ScAl7N8 (space group Cm), Cl on N's site, an ordered alloy, on the 2a site with 4 Al neighbours at a mean 1.94 Å; DFT-HSE06; r_min(Cl–Al), charge state q = +2 2.34 angstrom; Cl off-site displacement, q = +2 0.08 angstrom; r_min(Cl–Al), charge state q = 0 2.21 angstrom; Cl off-site displacement, q = 0 0.71 angstrom; r_min(Cl–Al), charge state q = -1 2.16 angstrom; Cl off-site displacement, q = -1 0.81 angstrom
AlSb (aluminum antimonide), Cl interstitial; DFT-HSE06; r_min(Cl–Al), charge state q = +1 2.19 angstrom
YAG (YAG) (space group Ia-3d), Cl-on-O substitution; DD-RSH-CAM; r_min(Cl–Al), charge state q = +1 2.15 angstrom; Cl off-site displacement, q = +1 0.25 angstrom; r_min(Cl–Al), charge state q = 0 2.16 angstrom; Cl off-site displacement, q = 0 0.20 angstrom; r_min(Cl–Al), charge state q = -1 2.33 angstrom; Cl off-site displacement, q = -1 0.30 angstrom
cubic aluminum phosphide, Cl-on-P substitution; DD-RSH-CAM (remark: this charge state isn't settled); r_min(Cl–Al), charge state q = 0 2.48 angstrom; Cl off-site displacement, q = 0 0.18 angstrom
wurtzite AlN (space group P63mc), Cl on N's site; DD-RSH-CAM (remark: this charge state isn't settled); r_min(Cl–Al), charge state q = +2 2.28 angstrom; Cl off-site displacement, q = +2 0.07 angstrom; r_min(Cl–Al), charge state q = 0 2.14 angstrom; Cl off-site displacement, q = 0 0.71 angstrom; r_min(Cl–Al), charge state q = -1 2.12 angstrom; Cl off-site displacement, q = -1 0.75 angstrom
α-aluminum oxide (space group R-3c), Cl-on-O substitution; DD-RSH-CAM; r_min(Cl–Al), charge state q = +1 2.13 angstrom; Cl off-site displacement, q = +1 0.15 angstrom; r_min(Cl–Al), charge state q = -1 2.14 angstrom; Cl off-site displacement, q = -1 0.15 angstrom
normal spinel magnesium aluminate, Cl-on-O substitution; DD-RSH-CAM (remark: this charge state isn't settled); r_min(Cl–Al), charge state q = +1 2.31 angstrom; Cl off-site displacement, q = +1 0.43 angstrom; r_min(Cl–Al), charge state q = -1 2.37 angstrom; Cl off-site displacement, q = -1 0.37 angstrom